Computed values

W₃MoSe₃Te₅ [P3m1] by r2SCAN0 => calculated largest gap near E_F 1.571 eV, calculated ε(lowest unoccupied) − ε(highest occupied) 1.571 eV
half-Heusler lithium zinc arsenide, (110)-oriented surface, 16.6 Å film by HSE06 hybrid DFT => E_vac − E_VBM 4.4 eV
Hf₅Te₄ [I4/m], Pt_{Hf} defect (12-fold site), 4% Pt by r2SCAN meta-GGA => electronic DOS in a window of about ±0.4 eV centered on the Fermi energy 0.536 states/eV per atom
TiW₂Mo₄Al [R3̄m], Va_{Ti}⁰ defect, 32-atom cell by HSE06 hybrid DFT => electronic DOS in a window of about ±0.4 eV centered on the Fermi energy 0.682 states/eV per atom